Simulation summary

Formula, Symmetry, System, observed, Theory, Remark, Result
CaLaPdAu, F-43m, -, -, r2SCAN+SOC, -, ΔE_f -0.81 eV per atom
Au₃Ag₂In₂, C2/m, "(100) facet, thickness t = 17.7 Å", -, BEEF-vdW, doubtful: it includes the strain energy of another functional's geometry, surface energy σ 0.51 J m⁻²
Cd4SSe3, C2/m, "(010) surface, 7.9 Å film", -, r²SCAN, -, EA 4.78 eV
Cd2Hg4ZnTe7, Cm, "I substituting for Te (site 4 of 7), 1 in 21", -, HSE06, -, computed E_LUMO − E_HOMO 0.000 eV
Hf2WTiO8, Imm2, "(010) surface, 10.1 Å film", -, PBEsol, -, magnetization M 0.08 μB/atom
Rb₂NiCl₅, I4mm, "(100) facet, thickness t = 14.1 Å", -, r²SCAN, -, magnetization M 0.12 μB/atom
La₅Pt₂, C2/c, "(001) facet, thickness t = 3.6 Å", -, WC, -, computed band gap 0.00 eV
AuAg₂In, I4/mmm, "(100) facet, thickness t = 8.2 Å", -, LDA, doubtful: it includes the strain energy of another functional's geometry, surface energy σ 1.22 J m⁻²
indium sulfide (In₂S₃), -, "Br on the S site (BrS) (site 3 of 3) in a sheet, 1-in-12 replacement", -, LDA, doubtful, workfunction 4.68 eV
Cu2CdSnTe4, I-42m, "Zn substituting for Cd, 1 in 4", -, PBEsol, -, ΔE_sub 0.00 eV
CaNiO3, R-3c, "(11-20) surface, 8.0 Å film", -, PBEsol, -, workfunction 6.15 eV
CoPt₃Ni₃, Imm2, -, -, PBEsol, -, magnetization M 0.71 μB/atom
palladium (Pd), -, "substitutional Si atom (SiPd), 1-in-27 replacement", -, r²SCAN, -, DOS near E_F (about ±0.4 eV) 1.437 states/eV per atom
WSTe, P-6m2, "Cl substituting for Te, 1 in 8", -, r2SCAN+D3(BJ), -, unit-cell edge length a 3.311 Å; c-axis length 13.34 Å; average nearest-neighbor distance at the 3-coordinate dopant site 2.502 Å; relative variation of the volume per atom -1.206 %
In₈N₃As₅, Pmm2, "neutral In vacancy (VIn) (site 5 of 5), 32-site supercell, all Δμ = 0 relative to the elemental phases", -, PBEsol, -, E_f 2.45 eV
Mg₃In₂SnO₈, Cm, "neutral O vacancy (VO) (site 2 of 8), 28-atom host supercell", -, HSE06, -, average nearest-neighbor outward relaxation at the defect site 0.044 Å; maximum host-atom displacement 0.213 Å
plutonium ditelluride (PuTe₂), P4/nmm, "(100) facet, thickness t = 10.9 Å", -, PBEsol, -, DOS near E_F (about ±0.2 eV) 2.625 states/eV per atom; spin polarization near the Fermi level 95.41 %; largest atomic spin magnetic moment 4.911 μ_B
Ni₆Zn₂Ge, P6̄2m, "(101̄0) facet, thickness t = 17.6 Å", -, r²SCAN, -, average nearest-neighbour interatomic distance 2.406 Å; height difference between the highest and lowest nuclei in the film 15.79 Å; minimum distance between any two atoms 2.352 Å
PbSnPo2, R-3m, -, -, HISS, doubtful: the gap is so narrow that the bands may be inverted, m_e* 0.08 m0
Ca₂MnI₆, -, "Ag on the Mn site (AgMn) in a sheet, 1-in-4 replacement", -, r²SCAN, -, workfunction 6.42 eV
Nb₄GeSe₈, C2/m, -, -, r2SCAN+rVV10, -, avg. interlayer spacing 13.36 Å
Ta₂IrB₂, P4/mbm, "neutral Ir vacancy (VIr), 30-site supercell, all Δμ = 0 relative to the elemental phases", -, PET-OMAD-S (machine-learned potential), -, E_f 3.02 eV
Sc₂HfGe₂, P4/mbm, "(100) facet, thickness t = 10.7 Å", -, HSE06, -, computed band gap 0.00 eV
Ba₆Ni₂S₇O, C2, -, -, r²SCAN, -, magnetization M 0.12 μB/atom
NaFeH3, P63/mmc, "Li substituting for Fe, 1 in 6", -, PBEsol, -, ΔE_sub -1.39 eV
NbPdGe, P6̄2m, "neutral Ge vacancy (VGe) (next to 6 Nb and 3 Pd), 27-site supercell, all Δμ = 0 relative to the elemental phases", -, HSE06, doubtful: it includes the strain energy of another functional's geometry, E_f 3.13 eV
TiWSi, Pnma, "(001) facet, thickness t = 8.0 Å", -, HSE06, -, DOS near E_F (about ±0.2 eV) 0.400 states/eV per atom
In₅Ga₂As₂Sb₅, R3m, "neutral Sb vacancy (VSb) (site 3 of 5), 42-site supercell, all Δμ = 0 relative to the elemental phases", -, r2SCAN+D3(BJ)-ATM, doubtful: it includes the strain energy of another functional's geometry, E_f 2.40 eV
YNb₂Pd₉, I4/mmm, "Zn on the Pd site (ZnPd) (site 1 of 4), 1-in-18 replacement", -, PBEsol, -, ΔE_sub 0.65 eV
RaAs₂O₆, P3̄1m, "(101̄1) facet, thickness t = 7.0 Å", -, HSE06, -, average nearest-neighbour interatomic distance 1.864 Å; height difference between the highest and lowest nuclei in the film 5.277 Å; minimum distance between any two atoms 1.680 Å
ordered RbAsS₀.₅Se₁.₅, P1, "neutral Se antisite on the S site (SeS), 32-site supercell, all Δμ = 0 relative to the elemental phases", -, r²SCAN, -, E_f 0.18 eV
scheelite-type yttrium orthovanadate, -, "Ti on the vanadium site (Ti_{V}), 1-in-4 replacement", "undoped YVO4 (I41/amd): optical gap 4.0 eV (absorption edge, approximate)", B3LYP, "doubtful: the run may have ended in a false, metastable or unconverged electronic or spin state", computed largest energy gap near the Fermi level 3.803 eV; computed E_LUMO − E_HOMO 0.000 eV; M_tot per cell 0.250 μ_B; largest atomic spin magnetic moment 0.046 μ_B